compound  space group  case  method  remark  result
amorphous mixed oxide of indium, gallium and zinc in the atomic proportions 2:1:2  -  O atom (bonded to 1 In, 1 Ga and 1 Zn; 3.77 Å from the defect) at interstitial H (charge -1; as a hydroxyl; nearest metals Ga at 2.3 Å, Zn at 2.4 Å, In at 2.9 Å, Zn at 3.1 Å and In at 3.3 Å)  r²SCAN  such values missed their lab check; a learned potential made the glass; the structure isn't a minimum in HSE06; metals trap two of the electrons, and in HSE06 such forms are almost never as stable as charge +1; includes a lasting rearrangement of the glass  ¹⁷O quadrupole coupling C_Q (eQV_zz/h) 5.27 MHz; η_Q 0.65
amorphous gallium-zinc oxide (2:1 Ga:Zn)  -  Ga atom (bonded to 4 O at 1.84 to 1.95 Å), defect-free, quenched sample 8  r2SCAN with semicore states  such values missed their lab check; a learned potential made the glass  C_Q (e²qQ/h) of ⁷¹Ga 16.8 MHz
interstitial C near the interface of amorphous HfO2 on amorphous InGaZn4O7  -  4.3 Å into the amorphous HfO2 from interface 1, bonded to 3 O at charge +4, bonded to 1 Hf + 2 O at charge +2, Fermi level at the VBM of amorphous InGaZn4O7, against graphite  r²SCAN  one site in one model; not converged with the cell's size; not checked against measurements  E^f (q = +2) -0.92 eV
Al1 Ru1  Pm-3m  solute Be atoms, rich limits set by the pure elements or spontaneous vacancies, ignoring other compounds  r²SCAN  this method missed its lab check; this route is in doubt  activation energy for Ru-vacancy-mediated diffusion at equilibrium under Ru-rich conditions, referenced to the most stable site 4.55 eV; activation energy for Al-vacancy-mediated diffusion at equilibrium under Ru-rich conditions, referenced to the most stable site 5.49 eV; activation energy for Ru-vacancy-mediated diffusion at equilibrium under Al-rich conditions, referenced to the most stable site 2.45 eV; activation energy for Al-vacancy-mediated diffusion at equilibrium under Al-rich conditions, referenced to the most stable site 9.09 eV